r2SCAN meta-GGA gives CuPd2V in I-4m2 (remark: without LO-TO splitting) a highest-frequency Γ mode without LO–TO splitting of 233 cm⁻¹.

GGA-PBEsol gives Sc2ZrZn3 in P4/mmm (remark: without LO-TO splitting) a highest-frequency Γ mode without LO–TO splitting of 214 cm⁻¹.